Simulation summary

Crystal	Symmetry	System	Theory	Remark	Result
Si(001) with an overlayer of SiO2 (model 2)	-	Si atom (bonded to 1 F at 1.58 Å and 3 O at 1.60 to 1.62 Å; bonded to the added F; 2.5 Å into the amorphous SiO2 from the interface) at an O vacancy with added 2 F (charge 0; 0.4 Å into the amorphous SiO2 from the interface) in a stack	HSE06 ΔSCF	atoms' shifts narrowly missed their lab check; one small model of the interface; the frozen core made Si's shifts 12% too large in test molecules; includes this model's interface dipole	silicon 2p core-electron binding energy relative to its average inside the Si with the defect absent 4.22 eV
SiO2 on 4H-SiC(0001) and (000-1) (model 2)	-	Si atom (bonded to 3 C at 1.98 to 2.00 Å; 0.0 Å from the defect's centre; 0.5 Å into the 4H-SiC from the interface at the Si face (0001) of 4H-SiC) at a Si dangling bond (backed by three C) (charge -1; 0.5 Å into the 4H-SiC from the interface at the Si face (0001) of 4H-SiC) in a stack	PBEsol ΔSCF on HSE06 geometries	atoms' shifts narrowly missed their lab check; one small model of the interface; the frozen core made Si's shifts 12% too large in test molecules	Si 2p XPS chemical shift from the mean binding energy in the defect-free 4H-SiC interior -1.99 eV; initial-state contribution to the Si 2p core-level shift relative to the mean line position inside defect-free 4H-SiC -1.79 eV; screening contribution to the Si 2p binding-energy shift, referenced to the average peak position inside the 4H-SiC without the defect -0.20 eV
diamond cubic Si	Fd-3m	Bi on Si's site next to interstitial N, charge 0, atom: Si with 1 N at 1.77 Å, 3 Si at 2.28 to 2.34 Å and 1 Bi at 2.83 Å, 1.8 Å from the defect	PBEsol ΔSCF on r²SCAN geometries	such values missed their lab check; one k-point can split like atoms by about 0.3 eV; the frozen core may make Si's shifts 10 to 20% too large	Si 2p core-level shift relative to the perfect crystal 0.36 eV
Si(110)/SiO2/HfO2 stack	-	Si atom (bonded to 3 Si at 2.37 to 2.39 Å; 3.8 Å from the defect's centre; 0.3 Å into the Si from the Si/SiO2 interface at the channel's lower face) at interstitial H (charge -1; 2.3 Å into the amorphous SiO2 from the SiO2/HfO2 interface nearest the channel's lower face) in a stack	r²SCAN ΔSCF on HSE06 geometries	atoms' shifts narrowly missed their lab check; one small model of the interface; a bond of the stack has broken; the frozen core made Si's shifts 12% too large in test molecules	silicon 2p core-electron binding energy relative to its average inside the Si with the defect absent -1.32 eV